First-principles data

compound  space group  case  theory  remark  formation energy with the Fermi level at midgap [eV]  energetically most favorable charge state, Fermi level halfway between VBM and CBM [e]
HfO4Zr  No. 4  point defect Ba_Hf, atomically ordered alloy, each species in equilibrium with its pure elemental phase  r²SCAN with HSE06 band edges  not converged with the cell's size; not checked against measurements  5.99  -2
luzonite Ga3AlAs4  P-43m  interstitial Na, an ordered alloy, with the pure elements as reservoirs  r²SCAN with HSE06 band edges  a lower state may be missing; not checked against measurements  0.70  1
AlGaSb2  No. 115  point defect Ru_Al, atomically ordered alloy, each species in equilibrium with its pure elemental phase  r²SCAN+rVV10 with HSE06 band edges  not checked against measurements  2.33  1
CuAu-ordered GaAlAs2  P-4m2  Pd on Al's site, an ordered alloy, with the pure elements as reservoirs  r²SCAN with HSE06 band edges  not checked against measurements  2.48  -1
YAl3N4  Cm  Ag on Al's site, an ordered alloy, on the 2a site with 4 N neighbours at a mean 1.96 Å, with the pure elements as reservoirs  rev-vdW-DF2 with HSE06 band edges  not checked against measurements  5.09  -2
InAlP2  P-4m2  Pb on Al's site, with the pure elements as reservoirs  rev-vdW-DF2 with HSE06 band edges  not checked against measurements  2.48  1
AlGa3P4  No. 215  point defect Pb_Ga, atomically ordered alloy, each species in equilibrium with its pure elemental phase  r²SCAN with HSE06 band edges  not checked against measurements  2.14  1
rhombohedral LaAlO3  R-3c  interstitial P, with the pure elements as reservoirs  r²SCAN with HSE06 band edges  a lower state may be missing; not checked against measurements  6.68  3